First-principles data

crystal; case; functional; result
gas-phase reaction Ga(CH₃)₃ + PH₃ → Ga(CH₃)₂(PH₂) + CH₄; -; ωB97X-D3(BJ); "Ga-C distance (reacting bond in the first reactant) 1.97 Å; Ga-C Mayer bond order (reacting bond in the first reactant) 1.03; Hirshfeld charge on the Ga in the first reactant 0.52 e; H-P distance (reacting bond in the second reactant) 1.42 Å; H-P Mayer bond order (reacting bond in the second reactant) 0.98"
the product complex of the gas-phase ligand exchange Ga(C2H5)(CH3)2 + Zn(C2H5)2 → Ga(C2H5)2(CH3) + Zn(C2H5)(CH3); singlet; ωB97X-D3(BJ); "Ga-C distance (bond that the reaction breaks) 2.57 Å; Ga-C Mayer bond order (bond that the reaction breaks) 0.15; Zn-C distance (bond that the reaction breaks) 2.82 Å; Zn-C Mayer bond order (bond that the reaction breaks) 0.06; Ga-C distance (bond that the reaction forms) 2.01 Å; Ga-C Mayer bond order (bond that the reaction forms) 0.93"
gaseous GaMe3(py); name: trimethyl(pyridine)gallium; ωB97X-D3(BJ); "Ga-C distance (center to ligand) 1.993 Å; Ga-N distance 2.158 Å; C-Ga-C angle 117 degrees; smallest C-Ga-N angle 99 degrees; largest C-Ga-N angle 101 degrees"